Formula  System  Method  Remark  Result
clean m-HfO2(001)  Si atom (in C6H15O3Si; bonded to 3 O, and to O of the surface) of reacted Si(OEt)4 (split into C6H15O3Si (on Hf and O) and C2H5O (on Hf)), adsorbed at an areal density of 0.95/nm²  HSE06 ΔSCF on r²SCAN+rVV10 geometries  not checked against measurements; the surface is metastable, as it has a lower form; other products may be lower  core-level Si 2p3/2 binding-energy shift (relative to Si bonded to 4 O in gaseous Si(OEt)4) 1.37 eV
clean Mo(110) surface  Si atom (in C8H21N2Si; bonded to H and 2 N, and to 4 Mo of the surface) of reacted SiH2(NHtBu)2 (split into C8H21N2Si (on Mo) and H (on Mo)), adsorbed at an areal density of 0.65/nm²  RPBE ΔSCF on r²SCAN+rVV10 geometries  not checked against measurements; other products may be lower  core-level Si 2p3/2 binding-energy shift (relative to Si bonded to 2 H and 2 N in gaseous SiH2(NHtBu)2, after adding the adsorbate-free surface's work function) -1.51 eV
α-cristobalite SiO2 (101) with silanol number α_OH = 4.9 nm⁻² (single silanols)  Si atom (in C4H12NO3Si; bonded to 2 H and N, and to O of the surface) of the adsorbed product of the step O-SiH2(NEt2)* + O3 → O-SiH2(NEtCHMe-OOOH)* (earlier: SiH2(NEt2)2 binds at O-H and loses NEt2 as HNEt2), adsorbed at an areal density of 0.61/nm²  r²SCAN ΔSCF on r²SCAN+rVV10 geometries  not checked against measurements; the product may have lower forms  shift in Si 2p3/2 binding energy from Si bonded to 2 H and 2 N in gas-phase SiH2(NEt2)2 1.13 eV; initial-state part of the Si 2p3/2 shift (relative to Si bonded to 2 H and 2 N in gaseous SiH2(NEt2)2) 1.48 eV; final-state (screening) part of the Si 2p3/2 shift (relative to Si bonded to 2 H and 2 N in gaseous SiH2(NEt2)2) -0.35 eV
bare wurtzite ZnO(10-10)  Si atom (in C3H9Si; bonded to 3 C, and to O of the surface) of reacted SiMe3Cl (split into C3H9Si (on O) and Cl (on Zn)), coverage 0.75 per nm²  PBEsol ΔSCF on r²SCAN+rVV10 geometries  not checked against measurements; other products may be lower  shift of the silicon 2p3/2 binding energy from that of silicon bonded to 3 C and one Cl in trimethylsilyl chloride vapour -0.87 eV
Si(100)-2×1 surface saturated with H–Si–Si–OH dimers, all oriented the same way within a row  Si atom (in F2Si; bonded to 2 F, and to O and Si of the surface) of reacted SiF2 (turned into F2HOSi (with OH from the slab, on Si)), adsorbed at an areal density of 0.85/nm²  HSE06 ΔSCF on r²SCAN+rVV10 geometries  not checked against measurements; the surface is metastable, as it has a lower form; other products may be lower  Si 2p3/2 BE shift from Si with 2 bonded F neighbors in SiF2 vapor -3.50 eV
clean (101)-oriented anatase-type TiO2 surface  Si atom (bonded to 2 H and 2 I) of intact adsorbed SiH2I2, adsorbed at an areal density of 0.86/nm²  HSE06 ΔSCF on r²SCAN+rVV10 geometries  not checked against measurements; at best metastable, as a reacted form is lower  Si 2p3/2 binding energy minus that of Si coordinated by 2 H and 2 I in gas-phase SiH2I2 -0.45 eV
Ge(100)-2×1 surface saturated with H–Ge–Ge–OH dimers, all oriented the same way within a row  Si atom (in ClH2Si; bonded to 2 H and Cl, and to O of the surface) of the adsorbed product of the step O-H* + SiH2Cl2 → O-SiH2Cl* + HCl, adsorbed at an areal density of 0.78/nm²  HSE06 ΔSCF on r²SCAN+rVV10 geometries  not checked against measurements; the product may have lower forms  Si 2p3/2 binding energy minus that of Si coordinated by 2 H and 2 Cl in gas-phase SiH2Cl2 -2.16 eV
clean Ta(110) surface  Si atom (in C3H9Si; bonded to 3 C, and to 3 Ta of the surface) of reacted SiMe3Cl (split into C3H9Si (on Ta) and Cl (on Ta)), adsorbed at an areal density of 0.81/nm²  RPBE ΔSCF on r²SCAN+rVV10 geometries  not checked against measurements; other products may be lower  work-function-corrected Si 2p3/2 BE shift (adsorbate-free surface Φ added) relative to Si bonded to 3 C and Cl in gas-phase TMSCl -2.32 eV
bare Ir(111)  Si atom (in SiH; bonded to H, and to 3 Ir of the surface) of the adsorbed product of the step SiH3* → SiH2* + H* (earlier: SiH4 dissociates at its bond to H), coverage 0.98 per nm²  PBEsol ΔSCF on r²SCAN+rVV10 geometries  not checked against measurements; one H had left the Si atom beforehand, which the equation doesn't show; the product may have lower forms  shift in Si 2p3/2 core ionisation energy (binding energy plus adsorbate-free surface work function) relative to silicon attached to 4 H in SiH4 gas -1.74 eV
hydroxylated (0001) surface of α-Al2O3 with a bridging OH density of 15.3 nm⁻²  Si atom (in a molecule with no bond to the surface; bonded to 4 O) of intact adsorbed Si(OEt)4, adsorbed at an areal density of 0.73/nm²  PBEsol ΔSCF on r²SCAN+rVV10 geometries  not checked against measurements  core-level Si 2p3/2 binding-energy shift (relative to Si bonded to 4 O in gaseous Si(OEt)4) -0.49 eV
bare (100) face of TiN  Si atom (in SiH3; bonded to 3 H, and to 2 Ti of the surface) of the adsorbed product of the step SiH3(NiPr2) → SiH3* + NiPr2*, adsorbed at an areal density of 0.86/nm²  RPBE ΔSCF on r²SCAN+rVV10 geometries  not checked against measurements; the product may have lower forms  Si 2p3/2 CLS (reference: Si bonded to 3 H and N in SiH3(NiPr2) gas, WF of the adsorbate-free surface added) -3.87 eV
Si0.5Ge0.5(100) passivated with OH on the Si end and H on the Ge end of every dimer, switching sides from one dimer to the next in the row  Si atom (in SiH3; bonded to 3 H, and to Si of the surface) of reacted Si2H6 (split into SiH3 (on Si) and H4OSi (with OH from the slab, with no bond to the surface)), adsorbed at an areal density of 0.82/nm²  PBEsol ΔSCF on r²SCAN+rVV10 geometries  not checked against measurements; one random arrangement of the alloy; other products may be lower  Si 2p3/2 core-level shift (CLS) from the line of Si with bonds to 3 H and to Si in gas-phase Si2H6 -2.16 eV